tetragonal V2S (P4/nmm, #129) | rev-vdW-DF2 | volume: 14.0 Å³/atom
orthorhombic Zr5C4N (Immm, #71) | PBEsol | volume: 12.6 Å³/atom
CaMgMo2O8 (P422) | PBEsol | volume: 11.6 Å³/atom
trigonal RbTlZn2Sb2 (P-3m1, #164) | r2SCAN | volume: 31.6 Å³/atom